Calculations on K2CuGa3Se6 in C2/c with r²SCAN+rVV10 yield a lattice constant a of 10.986 Å, a lattice constant b of 11.010 Å, a lattice constant c of 20.649 Å and a cell angle β of 97.70 degrees.